When ordered LiMg0.5Zn0.5N (R3m) ([11-20]–[1-100] shear strain: +3%) is calculated with DSH, the calculated smallest direct gap is 3.100 eV. We ran r²SCAN on TaVNbRu (Imma) and found that its average bond length from V to its 8 closest atoms is 2.725 angstrom. We ran AM05 on KAgO2 (C2/c) and found that its volume is 20 Å3/atom. We ran SevenNet-l3i5 (machine-learned potential) on Mg2ScZn6 (P6/mmm) and found that its min. optical phonon freq. at Γ (imag. as negative) is 60.04 cm^-1. When ordered In0.25Ga0.75Sb0.5As0.5 (Amm2) is calculated with SevenNet-0 (machine-learned potential), the min. optical phonon freq. at Γ (imag. as negative) is 45.30 cm^-1. When CdInPS (R3m) is calculated with GGA-PBEsol, the K0 is 64 GPa. We ran r²SCAN on MgCd3S2Se2 (Fmm2) and found that its calculated VBM–CBM gap is 1.7 eV. We ran GGA-PBEsol on PbS2 (Pnnm) (remark: without LO-TO splitting) and found that its ω_max(Γ) is 486 cm^-1. We ran GGA-PBEsol on AlLa (Pm-3m) and found that its electronic DOS in a window of about ±0.2 eV centered on the Fermi energy is 0.451 states/eV per atom, its average band velocity magnitude at EF is 4.079 10⁵ m/s, its free-carrier plasma energy averaged over all directions is 3.096 eV and its directionally averaged resistivity–mean free path product is 32.78 10⁻¹⁶ Ω m². We ran GGA-PBEsol on C15 NbCr2 (-1.6% uniaxial strain parallel to [001]) and found that its electronic DOS in a window of about ±0.2 eV centered on the Fermi energy is 1.147 states/eV per atom, its E_strain is 1.668 meV atom⁻¹ and its uniaxial stress σ (positive in tension) is -2.406 GPa. We ran OFR2 on LaYGaZn (F-43m) and found that its E_form is -0.5 eV per atom. When Pb2Zn3S3Se2 (R3m) is calculated with HSE, the calculated smallest direct gap is 1.739 eV. We ran GGA-PBEsol on LaCo2Sn2B (P4/mmm) (remark: doubtful: it relaxed to a cell whose proportions differ from the given one's by over 8%) and found that its min. optical phonon freq. at Γ (imag. as negative) is 62.45 cm^-1. We ran HSE06+BSE on PbHfO3 (R3m) and found that its refractive index at 589 nm including excitonic effects is 2.563. We ran GGA-PBEsol on Rb2H2Te (C2/c) (biaxially strained by +1.6% in the (100) plane) (remark: without LO-TO splitting) and found that its ω_max(Γ) is 4056 cm^-1. When Sc2SbAsO6 (R3m) is calculated with r2SCAN+D3(BJ), the volume is 14 Å3/atom. We ran HSE on Cd4PbSTe4 (R3m) (in the Cd4HgSTe4 lattice) and found that its calculated smallest direct gap is 1.569 eV. We ran rev-vdW-DF2 on SiAsS (P-1) and found that its E_form is -0.3 eV per atom. We ran rev-vdW-DF2 on ordered GeS0.2Se0.4Te0.4 (I4mm) and found that its harmonic mean of the directional hole effective masses is 0.096 m₀. We ran GGA-PBEsol on ZrRhAl2 (Cmcm) and found that its min. optical phonon freq. at Γ (imag. as negative) is 120.0 cm^-1, its λep is 0.525 and its mean free path le of conduction electrons at room temperature is 4.298 nm. When Ti2Cd (P63/mmc) is calculated with HSE, the calculated VBM–CBM gap is 0.0 eV. We ran AK13 on Na2ScInI6 (R3) (remark: doubtful) and found that its harmonic mean of the directional hole effective masses is 1.893 m₀. When LaHf2Zn (P4/mmm) is calculated with AM05, the volume is 22 Å3/atom. We ran PET-OMAD-S (machine-learned potential) on GaAl2BP4 (Amm2) and found that its volume is 18 Å3/atom.